Computed values

Compound & Symmetry & System & Functional & Result \\
\hline
AgScInAl & Pmmm & +0.75% uniaxial strain along [010] & r²SCAN & distance from silver to the furthest atom in its first coordination sphere 3.026 Å; mean lateral strain ε_lat -0.214 % \\
Ni2AgCu5 & Pmm2 & -3% uniaxial strain along [100] & r²SCAN & distance from silver to the furthest atom in its first coordination sphere 2.771 Å; mean lateral strain ε_lat 1.089 % \\
Ag2InSeS2 & Cc & +2% biaxial strain in the (001) plane & r²SCAN & distance from silver to the furthest atom in its first coordination sphere 2.631 Å; strain along the (001) plane normal -2.188 % \\
CuAgCdGeSe2Te2 & P1 & - & r²SCAN & distance from silver to the furthest atom in its first coordination sphere 2.768 Å \\
PbAg2GeO4 & I222 & at 16 GPa & r²SCAN & distance from silver to the furthest atom in its first coordination sphere 2.227 Å; volumetric strain -12.15 % \\
Ru4Cu3Ag2 & Imm2 & - & r²SCAN & distance from silver to the furthest atom in its first coordination sphere 2.842 Å \\
Au8Ag3 & C2/m & +3% biaxial strain in the (001) plane & r²SCAN & distance from silver to the furthest atom in its first coordination sphere 2.999 Å; strain along the (001) plane normal -4.391 % \\
Ag3AuCd2O8 & P-1 & -3.6% biaxial strain in the (010) plane & r²SCAN & distance from silver to the furthest atom in its first coordination sphere 2.019 Å; strain along the (010) plane normal 3.903 % \\